Simulation summary

When the point defect W_i in B20 RuSi (Δμi = 0 for all elements, relative to the elemental phases) is calculated with r2SCAN with HSE06 band edges (remark: an unsure finite-size correction; a lower state may be missing; not checked against measurements), the ΔHf (EF = E_VBM + Eg/2) is 7.19 eV and the favored charge state for the Fermi level at the gap center is 2 e.
When the point defect As_Al in Al7BN8 (Cm, #8) (ordered alloy, Wyckoff position 4b coordinated by 4 N atoms at 1.90 Å on average, using elemental reservoirs) is calculated with r2SCAN with HSE06 band edges (remark: not checked against measurements), the ΔHf (EF = E_VBM + Eg/2) is 4.69 eV and the favored charge state for the Fermi level at the gap center is 2 e.
When the point defect Er_Hf in ordered Hf0.5Zr0.5O2 (P-1, #2) (atomically ordered alloy, each species in equilibrium with its pure elemental phase) is calculated with HSE06 (remark: a hybrid suits this metal reservoir poorly; the guest's 4f shell is frozen; not checked against measurements), the ΔHf (EF = E_VBM + Eg/2) is 1.10 eV, the favored charge state for the Fermi level at the gap center is -1 e, the formation energy (charge +1, Fermi level at VBM) is 2.11 eV and the formation energy (charge -1, Fermi level at VBM) is 3.83 eV.
When the point defect Au_In in zincblende InP (Δμi = 0 for all elements, relative to the elemental phases) is calculated with r2SCAN+rVV10 with HSE06 band edges (remark: not checked against measurements), the ΔHf (EF = E_VBM + Eg/2) is 2.29 eV and the favored charge state for the Fermi level at the gap center is -1 e.